At the GGA-PBEsol level, C diffusion along the coincidence interface of Rh(111) with β-Si3N4(0001) (matched at 25:3 surface cells, rotated by 30°, Si3N4 strained by 2% and 2%) (remark: the same calculation in r2SCAN missed its lab check; an idealized interface) shows a migration barrier of the interstitial C (along [-101]) of 1.69 eV and a migration barrier of the interstitial C (along [1-21]) of 1.69 eV.

At the RPBE level, GB diffusion of C in the Σ5 (310)[001] symmetric tilt GB of fcc Rh (remark: the same calculation in r2SCAN missed its lab check) shows a migration barrier of the interstitial C (along [001]) of 0.71 eV and a migration barrier of the interstitial C (along [1-30]) of 0.88 eV.

At the GGA-PBEsol level, C diffusion along the Σ9 (114)[1-10] symmetric tilt grain boundary in bcc W (remark: the same calculation in r2SCAN missed its lab check) shows a migration barrier of the interstitial C (along [1-10]) of 1.82 eV and a migration barrier of the interstitial C (along [22-1]) of 3.83 eV.